bare β-Mo2N(001), ordered monolayer of the carboxylic acid C9H18O2 (R-COOH → RCOO* + ½ H2, R = octyl) | BEEF-vdW on rev-vdW-DF2 geometries (remark: this kind of calculation missed its lab check; r2SCAN+rVV10's magnetism here may be an artefact) | packing density with the lowest energy per molecule (out of 3.69 and 5.54): 3.69 molecules/nm²
clean Ir(111), ordered monolayer of the alcohol C18H38O (R-OH → RO* + ½ H2, R = octadecyl) | r2SCAN+rVV10 on rev-vdW-DF2 geometries (remark: this kind of calculation missed its lab check) | packing density with the lowest energy per molecule (out of 3.93, 4.49 and 5.24): 3.93 molecules/nm²
clean (101) facet of anatase-phase TiO₂, ordered monolayer of the carboxylic acid C12H25NO2 (R-COOH → RCOO* + H*, R = 11-aminoundecyl, H* on a surface anion) | BEEF-vdW on rev-vdW-DF2 geometries (remark: this kind of calculation missed its lab check) | packing density with the lowest energy per molecule (out of 2.58, 3.45 and 5.17): 3.45 molecules/nm²
unpassivated (0001) face of hexagonal La₂O₃, ordered monolayer of the carboxylic acid C9H18O2 (R-COOH → RCOO* + H*, R = octyl, H* on a surface anion) | optB88-vdW on rev-vdW-DF2 geometries (remark: this kind of calculation missed its lab check; at one density or more, includes a rearrangement of the surface) | packing density with the lowest energy per molecule (out of 2.99, 3.74 and 4.99): 3.74 molecules/nm²